Simulation summary

We ran r2SCAN+rVV10 on GaAlAs2 (P4_12_12, no. 92) and found that its cell volume per atom is 23.8 A^3/atom. We ran r2SCAN meta-GGA on magnesium orthophosphate (P2_1/c, no. 14) and found that its cell volume per atom is 11.2 A^3/atom.